the gas-phase reaction WF5(SMe) → WF5 + SMe; PBE0-D3(BJ); W-S bond length to the leaving ligand in the reactant: 2.328 Å; total Mayer-Wiberg bond order to the leaving ligand: 1.16; relaxed force constant (1/compliance constant) of the scissile bond: 247 N/m; q_Bader(LG), reactant (LG = leaving group): -0.21 e; electronic dissociation energy to frozen fragments: 337 kJ/mol